First-principles data

strontium platinum hydride (Sr$_{2}$PtH$_{6}$) in Cmce, no. 64 by r²SCAN => average self-force constant of Sr 85 N/m, average self-force constant of Pt 299 N/m, average self-force constant of H 71 N/m
Ge$_{2}$O$_{3}$F$_{2}$ in P$\bar{1}$, no. 2 by r²SCAN => average self-force constant of Ge 449 N/m, average self-force constant of O 311 N/m, average self-force constant of F 146 N/m
TiF4 in C2/c by r2SCAN+rVV10 => average self-force constant of Ti 555 N/m, average self-force constant of F 167 N/m
MgTiO3 in P-1 by r²SCAN => average self-force constant of Mg 185 N/m, average self-force constant of Ti 510 N/m, average self-force constant of O 237 N/m
barium palladium sulfide (BaPd$_{2}$S$_{4}$) in P2$_{1}$/m, no. 11 by r²SCAN => average self-force constant of Ba 50 N/m, average self-force constant of Pd 195 N/m, average self-force constant of S 155 N/m
iron gallium silicide (Fe$_{6}$GaSi) in P4/mmm, no. 123 by r²SCAN => average self-force constant of Fe 169 N/m, average self-force constant of Ga 165 N/m, average self-force constant of Si 146 N/m
MgB$_{12}$C$_{2}$ in Imma, no. 74 by r²SCAN => average self-force constant of Mg 80 N/m, average self-force constant of B 393 N/m, average self-force constant of C 411 N/m
HoMnO$_{3}$ (holmium manganite) in Pnma, no. 62 by r2SCAN+U => average self-force constant of Ho 221 N/m, average self-force constant of Mn 339 N/m, average self-force constant of O 184 N/m
zirconium sulfocarbide MAX phase by r²SCAN => average self-force constant of Zr 231 N/m, average self-force constant of C 201 N/m, average self-force constant of S 159 N/m
chromium molybdenum oxide (CrMoO$_{3}$) in R$\bar{3}$, no. 148 by r2SCAN+U => average self-force constant of Cr 340 N/m, average self-force constant of Mo 345 N/m, average self-force constant of O 232 N/m
α-uranium oxide tetrafluoride by r²SCAN => average self-force constant of U 751 N/m, average self-force constant of O 267 N/m, average self-force constant of F 115 N/m
Y$_{3}$Pd intermetallic in Pnma, no. 62 by r²SCAN => average self-force constant of Y 73 N/m, average self-force constant of Pd 64 N/m
Ca2TiSnSi2O10 in P-1 by r²SCAN => average self-force constant of Ca 122 N/m, average self-force constant of Ti 367 N/m, average self-force constant of Sn 472 N/m, average self-force constant of Si 701 N/m, average self-force constant of O 279 N/m
rubidium europium bromide (RbEu$_{2}$Br$_{5}$) in I4/mcm, no. 140 by r2SCAN+rVV10 => average self-force constant of Rb 24 N/m, average self-force constant of Eu 71 N/m, average self-force constant of Br 49 N/m
potassium cadmium oxide (K$_{2}$Cd$_{2}$O$_{3}$) in P2$_{1}$/c, no. 14 by r²SCAN => average self-force constant of K 44 N/m, average self-force constant of Cd 151 N/m, average self-force constant of O 119 N/m
C$_{12}$H$_{12}$N$_{2}$O$_{6}$ in P$\bar{1}$, no. 2 by r2SCAN+rVV10 => average self-force constant of C 832 N/m, average self-force constant of H 225 N/m, average self-force constant of O 462 N/m, average self-force constant of N 833 N/m
sodium manganese phosphide (NaMnP) in P4/nmm, no. 129 by r²SCAN => average self-force constant of Na 35 N/m, average self-force constant of Mn 125 N/m, average self-force constant of P 118 N/m
WMoTeSe$_{3}$ in P$\bar{6}$m2, no. 187 by r2SCAN+rVV10 => average self-force constant of W 348 N/m, average self-force constant of Mo 316 N/m, average self-force constant of Te 182 N/m, average self-force constant of Se 192 N/m
zinc gallium chromium selenide (Zn$_{2}$GaCr$_{3}$Se$_{8}$) in R$\bar{3}$m, no. 166 by r²SCAN => average self-force constant of Zn 88 N/m, average self-force constant of Ga 96 N/m, average self-force constant of Cr 172 N/m, average self-force constant of Se 135 N/m
mercury cadmium oxide (HgCd$_{3}$O$_{4}$) in Pmn2$_{1}$, no. 31 by r²SCAN => average self-force constant of Hg 92 N/m, average self-force constant of Cd 143 N/m, average self-force constant of O 141 N/m
magnesium manganese fluoride (MgMn$_{2}$F$_{6}$) in R$\bar{3}$, no. 148 by r2SCAN+U => average self-force constant of Mg 201 N/m, average self-force constant of Mn 172 N/m, average self-force constant of F 107 N/m
V3GaN in Cmcm by r²SCAN => average self-force constant of V 207 N/m, average self-force constant of Ga 182 N/m, average self-force constant of N 274 N/m
Ag$_{2}$Al$_{2}$Se$_{3}$S in C2, no. 5 by r²SCAN => average self-force constant of Ag 45 N/m, average self-force constant of Al 176 N/m, average self-force constant of Se 137 N/m, average self-force constant of S 149 N/m
calcium platinum oxide (CaPtO$_{3}$) in Pnma, no. 62 by r²SCAN => average self-force constant of Ca 150 N/m, average self-force constant of Pt 556 N/m, average self-force constant of O 208 N/m